Computed values

| Crystal | Symmetry | Functional | Result |
|---|---|---|---|
| ZnAu2Sr | Pnma | DFT (r2SCAN) | nearest-neighbour Au–Zn distance 2.64 Å; nearest-neighbour Sr–Zn distance 3.21 Å |
| Ti18Mn3BaO38 | P-1 | r2SCAN+U | nearest-neighbour Ti–O distance 1.84 Å; nearest-neighbour Mn–O distance 2.02 Å; nearest-neighbour Ba–O distance 2.80 Å |
| C14H14Br4Hg2S2 | C2/c | r2SCAN+rVV10 | nearest-neighbour C–H distance 1.08 Å; distance between nearest carbon atoms 1.39 Å; nearest-neighbour C–S distance 1.78 Å; nearest-neighbour Hg–Br distance 2.51 Å |
| CrXeF6 | P21/c | r2SCAN+U+rVV10 | nearest-neighbour Cr–F distance 1.72 Å; nearest-neighbour Xe–F distance 1.94 Å |
| Ta3AsSe3 | P63/m | DFT (r2SCAN) | nearest-neighbour Ta–Se distance 2.60 Å; nearest-neighbour Ta–As distance 2.64 Å |
| Bi4Ni4Zr3 | I-42m | DFT (r2SCAN) | nearest-neighbour Zr–Ni distance 2.60 Å; nearest-neighbour Ni–Bi distance 2.64 Å |
| Sr8P5I | I-4 | r2SCAN+rVV10 | nearest-neighbour Sr–P distance 2.99 Å; nearest-neighbour Sr–I distance 3.30 Å |
| Hf2NpSe6 | C2/m | r2SCAN+rVV10 | nearest-neighbour Hf–Se distance 2.65 Å; nearest-neighbour Np–Se distance 2.81 Å |
| La4ZnGeO | Cmcm | DFT (r2SCAN) | nearest-neighbour La–O distance 2.43 Å; nearest-neighbour La–Ge distance 3.01 Å; nearest-neighbour La–Zn distance 3.04 Å |
| Sc3HfCu4 | R-3m | DFT (r2SCAN) | nearest-neighbour Hf–Cu distance 2.74 Å; nearest-neighbour Sc–Cu distance 2.77 Å |
| IrF3 | Fd-3m | DFT (r2SCAN) | nearest-neighbour Ir–F distance 2.01 Å |
| SrAgTlF6 | P42nm | DFT (r2SCAN) | nearest-neighbour Tl–F distance 2.17 Å; nearest-neighbour Ag–F distance 2.39 Å; nearest-neighbour Sr–F distance 2.39 Å |
| La4As2N2Se | C2/m | r2SCAN+rVV10 | nearest-neighbour La–N distance 2.26 Å; distance between nearest arsenic atoms 2.47 Å; nearest-neighbour La–Se distance 3.07 Å |
| Zr6CO2 | P-31m | DFT (r2SCAN) | nearest-neighbour Zr–C distance 2.29 Å; nearest-neighbour Zr–O distance 2.31 Å |
| Y2SbAs | R-3m | r2SCAN+rVV10 | nearest-neighbour Y–As distance 2.93 Å; nearest-neighbour Y–Sb distance 3.07 Å |
| Pt8Zr | I4/mmm | DFT (r2SCAN) | distance between nearest platinum atoms 2.78 Å; nearest-neighbour Zr–Pt distance 2.80 Å |